DFT-PBEsol gives lead replacing indium (Pb_{In}) in InMg₇ [Fm-3m] (1 in every 8 substituted) an average DOS within approximately ±0.4 eV of the Fermi level of 0.418 states/eV per atom. HSE12s predicts that the Ga₂BaGe₂(100) surface [I4/mmm] (4.5 Å thick film) (remark: doubtful: it includes the strain energy of another functional's geometry) has a γ_surf of 0.62 J/m². As measured, NbS2 (phase not stated) has a density of 4.4 g/cm³. r2SCAN+D3(BJ) predicts that NbS₂ [Cmcm] has an a-axis length of 3.329 Å, a cell parameter along the b axis of 5.768 Å, a c of 11.93 Å, a ρ of 4.553 g/cm³, an average nearest-neighbor distance of 2.469 Å and an avg. distance from Nb to its 6 NNs of 2.470 Å. PET-MAD-S 1.6 (machine-learned potential) gives ordered TiTa₀.₅Nb₀.₅Al₅Hg [Pmm2] (distant dopant pair) an energy change ΔE on forming the pair from isolated defects of -0.663 eV.